crystal	symmetry	method	remark	result
monoclinic Mg6Ag5Ge	No. 10	r2SCAN meta-GGA	-	E_form -0.18 eV atom⁻¹
tetragonal PaAsSe	No. 139	r2SCAN meta-GGA	-	volume per atom 22.6 A^3/atom
tetragonal Al2AsS4	No. 126	r2SCAN meta-GGA	-	magnitude of CQ(S) 8.80 MHz; frequency of the uppermost S NQR line 4.90 MHz
hexagonal ScPtZn4	No. 191	r2SCAN meta-GGA	-	Zn–Zn nearest-neighbor distance 2.49 Å; nearest-neighbour Pt–Zn distance 2.82 Å; nearest-neighbour Sc–Pt distance 2.83 Å
CrCo4Ga3	P4/mmm	r2SCAN meta-GGA	-	volume dependence of the magnetic moment, ∂ln m/∂ln V 1.40; bulk modulus of elasticity 195 GPa
wolframite-type indium vanadate	-	r2SCAN meta-GGA	-	conduction-band effective mass 2.60 m₀
tetragonal BaNiAuSn2	No. 129	r2SCAN meta-GGA	-	E_form -0.51 eV atom⁻¹
Sr2AgSn5	I4mm	r2SCAN meta-GGA	-	Sr 4d projected DOS at the Fermi level (states/eV per Sr atom) 0.50; Ag 4d projected DOS at the Fermi level (states/eV per Ag atom) 0.065; Sn 5s projected DOS at the Fermi level (states/eV per Sn atom) 0.069; Sn 5p projected DOS at the Fermi level (states/eV per Sn atom) 0.45
monoclinic CuAsF6 (copper(I) hexafluoroarsenate)	No. 12	r2SCAN with spin–orbit coupling	-	spin splitting of the valence band 0.00 meV; valence-band spin-splitting coefficient α 0.00 eV Å; spin-splitting energy ΔE (CB) 0.00 meV; conduction-band spin-splitting constant α 0.00 eV Å
antiperovskite Lu3InN	No. 221	r2SCAN meta-GGA	metallic, and in good metals electrons carry most of the heat	Wiedemann–Franz estimate of κe at T = 300 K 32 W/m-K; Pugh's ductility index (B/G) 1.30; longitudinal wave speed cL 4.42 km/s; transverse acoustic velocity 2.72 km/s; mean acoustic wave velocity 3.00 km/s; Debye temperature 328 K; minimum lattice contribution to the thermal conductivity 0.74 W/m-K
orthorhombic Ag2ZnAl	No. 44	r2SCAN meta-GGA	-	absorption cross section per unit volume of a small sphere in water from 400 to 700 nm 12 μm²/μm³; absorption cross section per unit volume of a small sphere in water from 700 to 1350 nm 4.4 μm²/μm³
AuTi2S4	Fd-3m	r2SCAN with spin–orbit coupling	-	spin magnetisation 0.07 T
tetragonal RhPu2N2	No. 139	r2SCAN meta-GGA	-	absolute value of the spin moment μS at the Pu site (SOC included) 3.65 μB
orthorhombic Zr5Al2Te2	No. 64	r2SCAN meta-GGA	-	DOS at EF with SOC 0.43 per eV per atom
hexagonal Ca2NAt	No. 194	HSE06 hybrid DFT	-	calculated band gap 2.54 eV
Mg2PtCu	I-4m2	r2SCAN meta-GGA	-	Pt 5d projected DOS at the Fermi level (states/eV per Pt atom) 0.17; Cu 3d projected DOS at the Fermi level (states/eV per Cu atom) 0.072
orthorhombic Sr2Ni2Ir	No. 71	r2SCAN meta-GGA	-	avg. Bader charge (Sr) 1.27 e; avg. Bader charge (Ni) -0.59 e; avg. Bader charge (Ir) -1.37 e
monoclinic MnTi4Se8	No. 12	r2SCAN meta-GGA	-	volume per atom 21.5 A^3/atom
tetragonal K2RaAm2O7	No. 139	r2SCAN meta-GGA	-	conduction-band effective mass parallel to the ab plane 2.6 m₀
triclinic PtC6N4H12Cl2	No. 2	r2SCAN+rVV10	-	C45 2.5 GPa; C46 -9.1 GPa; C56 -2.3 GPa
monoclinic Ca2MnBr6	No. 12	HSE06 hybrid DFT	-	calculated band gap 4.72 eV
orthorhombic La2AgInTe5	No. 36	r2SCAN+rVV10 shifted to the HSE06 gap	-	calculated E_onset − Eg 0.31 eV; direct absorption onset at α = 10 μm⁻¹ 1.79 eV; optical absorption coefficient for vertical transitions at a wavelength of 589 nm 18 per μm; ideal solar cell efficiency for a 0.5 μm thick absorber with direct absorption only 24.2 %
tetragonal Ca2AgAl	No. 123	r2SCAN meta-GGA	-	nearest-neighbour Ca–Ag distance 3.18 Å; nearest-neighbour Ca–Al distance 3.25 Å
triclinic Cs6Bi4O9	No. 2	r2SCAN meta-GGA	-	G 8.4 GPa; E 22.2 GPa; transverse contraction ratio 0.33; crystal density 6.05 g/cm^3; bulk modulus of elasticity 20.8 GPa; universal elastic anisotropy index 1.1
Rb2Nd2ZrSe6	C2/m	r2SCAN+rVV10	-	conduction-band effective mass 0.72 m₀
orthorhombic La4C2Cl5	No. 71	r2SCAN+rVV10	-	bulk modulus B 46 GPa
rhombohedral Ag4SnP10	No. 160	r2SCAN meta-GGA	-	Ag 4d projected DOS at the Fermi level (states/eV per Ag atom) 0.009; Sn 5s projected DOS at the Fermi level (states/eV per Sn atom) 0.017; Sn 5p projected DOS at the Fermi level (states/eV per Sn atom) 0.016; P 3p projected DOS at the Fermi level (states/eV per P atom) 0.017
trigonal NaMnMoF6	No. 163	r2SCAN+U	-	mean Na Bader volume 8.5 Å^3; mean Mn Bader volume 10.4 Å^3; mean Mo Bader volume 13.3 Å^3; mean F Bader volume 15.4 Å^3
tetragonal NdSb (neodymium antimonide)	No. 123	r2SCAN+rVV10	-	absorption cross section per unit volume of a small sphere in water from 400 to 700 nm 11 μm²/μm³; absorption cross section per unit volume of a small sphere in water from 700 to 1350 nm 4.0 μm²/μm³
Mn2Fe7	P-3m1	r2SCAN meta-GGA	-	real dielectric function ε1(633 nm) -0.09; imaginary part of the relative permittivity at 633 nm 14
rhombohedral Ti2CTe	No. 160	r2SCAN meta-GGA	-	real dielectric function ε1(633 nm) 4.2; imaginary part of the relative permittivity at 633 nm 16
TaNb4Au	P2/m	r2SCAN meta-GGA	-	volume per atom 17.8 A^3/atom